Q: What does rVV10 give for B on a lattice site (site 2 of 2) in C (space group R-3m) (site fraction 1/64)?
A: The a-axis length is 2.476 Å, the unit cell dimension c is 20.67 Å, the mean dopant–neighbour distance over the 3 closest atoms is 1.489 Å and the relative change in volume per atom is 0.667 %.

Q: What does DFT-PBE give for CdHgZnS₃ (space group P3m1)?
A: The lowest optical-branch frequency at the BZ center (negative for an imaginary mode) is 29.86 cm-1.

Q: What does PBE+D3(BJ) give for Cd substituting for In (site 1 of 3) in In3GaS4 (space group P3m1) (1 in 12) (remark: doubtful: the moment doesn't fit the electron count, so bands are partly filled on this k-mesh)?
A: The total magnetic moment per cell is 0.555 Bohr magnetons and the maximum atom-resolved spin moment is 0.033 Bohr magnetons.

Q: What does DFT-PBEsol give for BiCuSeO (100) (space group P4/nmm) (4.0-Å-thick slab)?
A: The EA is 3.60 eV.

Task: estimate the PET-OMat-S (machine-learned potential) result for a neutral Sb monovacancy (next to 1 Ga and 3 In) in InGa₂Al₂Sb₅ (space group Cm) (30-atom supercell, elemental reference states).
Answer: defect formation enthalpy ΔH_f 1.58 eV

Task: estimate the HSE06@PBE result for zinc-blende Si₀.₅Ge₀.₅ (110) (film thickness: 4.0 Å, termination: H).
Answer: valence band maximum below the vacuum level 5.42 eV

Q: What does DFT-r2SCAN give for Ag₃W (space group Fm-3m) (remark: doubtful: it includes the strain energy of another functional's geometry)?
A: The E_f is 0.94 eV per atom.

Q: What does DFT-PBEsol give for an Al atom occupying a Si lattice site (next to 4 Si and 8 Ti) in ordered TiSi₀.₇₅Ge₀.₂₅ (space group Fmmm) (Al doping level: 16.7%)?
A: The density of states N(E) averaged over approximately E_F ± 0.4 eV is 0.612 states/eV per atom.

Q: What does PBE+D3 give for 1T-SnSe₂?
A: The calculated band gap is 0.28 eV.
Measurements on it find a band gap of 1.02 eV.

Q: What does DFT-PBE give for a Cd atom occupying a Ga lattice site in zinc-blende GaBi (site fraction 1/16) (remark: doubtful: it includes the strain energy of another functional's geometry)?
A: The ΔE_sub is 0.41 eV.

Q: What does DFT-PBEsol give for TaNbCS (space group Imm2)?
A: The compression modulus is 251 GPa.

Q: What does DFT-PBE give for a neutral O interstitial in cubic TaC (32-atom supercell)?
A: The largest displacement magnitude among host-lattice atoms is 0.359 Å.

Q: What does DFT-PBE give for neutral interstitial N in YScIn₂N₄ (space group Pmmm) (32-atom supercell)?
A: The calculated E_LUMO − E_HOMO is 0.000 eV.

Task: estimate the r²SCAN+rVV10 result for Hf2ZrTiN4Br4 (space group Fmm2) (remark: doubtful: it includes the strain energy of another functional's geometry).
Answer: excess enthalpy over a mechanical mixture of Pmm2 HfZrN₂Br₂ and Pmm2 HfTiN₂Br₂ -0.704 meV atom⁻¹

Q: What does DFT-PBE give for a neutral Nb monovacancy in VNbSe₄ (space group P-6m2) (24-atom supercell)?
A: The density of states N(E) averaged over approximately E_F ± 0.4 eV is 0.506 states/eV per atom, the spin polarization around the Fermi energy is -13.83 %, the total magnetic moment per cell is 3.221 Bohr magnetons and the maximum atom-resolved spin moment is 1.072 Bohr magnetons.

Q: What does DFT-r2SCAN give for MgTe (110) (space group F-43m) (4.6-Å-thick slab)?
A: The surface energy per unit area is 0.33 J/m^2.